Simulation summary

At the PBEsol level, hexagonal Li$_{4}$InGe [No. 187] shows a density of states within about 0.2 eV of the Fermi level of 0.327 states/eV per atom. At the LDA level, monoclinic CaAl$_{2}$C$_{2}$ [No. 10] shows a calculated band gap of 0.00 eV.